Q: What does r2SCAN+SOC give for Ag4Cu3 (space group No. 12)?
A: The ΔH_f is 0.08 eV/atom.

Task: estimate the HSE06 hybrid DFT result for a neutral zinc monovacancy in Li2MgZnN2 (space group No. 160) (24 atoms per supercell).
Answer: calculated width of the largest electronic gap close to E_F 2.809 eV and calculated HOMO-LUMO energy gap ΔE_HL 0.000 eV

Task: estimate the r2SCAN meta-GGA result for VRhNiZn(110) (space group No. 99) (thickness t = 3.8 Å).
Answer: surface formation energy 2.17 J/m2

Q: What does HSE06 hybrid DFT give for a (11-20) film of VTlF2 (approximately 10 Å thick, indexed in the ordered unit cell, with Ga on the outermost Tl sites)?
A: The work function Φ is 2.90 eV.

Q: What does GGA-PBEsol give for a neutral hydrogen monovacancy in KH (space group No. 225) (32 atoms per supercell)?
A: The total spin magnetic moment of the cell is 1 Bohr magnetons and the maximum spin magnetic moment on a single atom is 0.014 Bohr magnetons.

Task: estimate the PET-OMAD-S+D3(BJ) (machine-learned potential) result for SrAl2S2Se2 (space group No. 66).
Answer: G_VRH 25.59 GPa, E_Hill 63.29 GPa, largest normal-mode wavenumber at the simulation cell's Brillouin-zone center 481.5 cm^-1, VRH Poisson's ratio 0.237, longitudinal wave velocity of the polycrystalline aggregate 4.475 km/s and polycrystalline shear wave velocity 2.629 km/s

Task: estimate the r2SCAN+D3(BJ) result for W3VS7Te (space group No. 156).
Answer: lattice parameter along the a axis 3.208 angstrom and lattice parameter c 25.12 angstrom

Q: What does HSE06+D3 give for a sheet of Sn3ZnO4 (space group No. 38) (1L nanosheet)?
A: The calculated band gap is 3.46 eV.